Computed values

ordered Nb₂In₀.₅Ga₀.₅ (C2/m, #12) / MACE-MPA-0 (machine-learned potential) / ΔEf: -0.09 eV/atom
Ag2HgSiSTe3 (Cm) / MS-B86bl / ΔEf: -0.15 eV/atom
CsK2I3 (P-3m1) / WC / ΔEf: -1.83 eV/atom
CrHfWN3 (P3m1) / GGA-PBEsol / ΔEf: -0.82 eV/atom
As₄BIn₄Sb (R3m, #160) / GGA-PBEsol / ΔEf: 0.11 eV/atom
Sn2CdO2Cl2 (C2/m) / rVV10 / ΔEf: -1.38 eV/atom
S₃Sc₂Y (P-3m1, #164) / MS1 / ΔEf: -1.97 eV/atom
AuCuGeLa₂SnZn₄ (Amm2, #38) / HSE06 / ΔEf: -0.55 eV/atom
BiK₂Mg₂Sb (P4mm, #99) / HSE06 / ΔEf: -0.63 eV/atom
Ge₂LaSiTi (I-4m2, #119) / GGA-PBEsol / ΔEf: -0.59 eV/atom
half-Heusler RuSbV / GGA-PBEsol / ΔEf: -0.21 eV/atom
Ca3SnPb2Se6 (C2/m) / r²SCAN / ΔEf: -1.45 eV/atom
Hf₃S₂Se₂Te₂ (P3m1, #156) / LDA / ΔEf: -1.27 eV/atom
In₆SSe₂Te₃ (P1, #1) / vdW-DF3-opt2 / ΔEf: -0.40 eV/atom
Re2MoS4SeTe (Cm) / rVV10 / ΔEf: -0.46 eV/atom
AgCuZr (P-6m2, #187) / MS-PBEl / ΔEf: -0.13 eV/atom
MgPb₂SSe₃Sn (Pm, #6) / MACE-MPA-0 (machine-learned potential) / ΔEf: -0.67 eV/atom
S₄SnW (P-6m2, #187) / vdW-DF-cx / ΔEf: -0.52 eV/atom
BaCaGeS4 (P21/m) / r²SCAN / ΔEf: -1.67 eV/atom
La₂CuO₄ (lanthanum copper oxide) (Cmce, #64) / r²SCAN / ΔEf: -2.84 eV/atom
In2Ni2Te (P-6m2) / HSE06 (remark: doubtful: it includes the strain energy of another functional's geometry) / ΔEf: 0.01 eV/atom
Al₃PtRu₂ (Cmmm, #65) / LDA (remark: doubtful: it includes the strain energy of another functional's geometry) / ΔEf: -0.85 eV/atom
Ge₂LaMg (P4/mmm, #123) / HSE06 / ΔEf: -0.49 eV/atom
Ni2AuGa (P4/mmm) / r²SCAN / ΔEf: -0.19 eV/atom
CoNi₇ (Fm-3m, #225) / TM / ΔEf: 0.01 eV/atom
Mg2ScWS3O3 (P1) / GGA-PBEsol / ΔEf: -1.83 eV/atom
CrCo3 (Pm-3m) / rVV10 / ΔEf: 0.05 eV/atom
ZrTi2O (Cmmm) / r²SCAN / ΔEf: -1.57 eV/atom
Ba₂H₃In₃Sn₃Sr (R3, #146) / r²SCAN / ΔEf: -0.56 eV/atom
Au₂BBaP (I4mm, #107) / HSE06 / ΔEf: -0.28 eV/atom
NbIrCuAl (F-43m) / RPA@PBEsol (remark: doubtful: it includes the strain energy of another functional's geometry) / ΔEf: -0.51 eV/atom
BeTe (beryllium telluride) (P4₂/mnm, #136) / r²SCAN+D3(BJ) / ΔEf: -0.37 eV/atom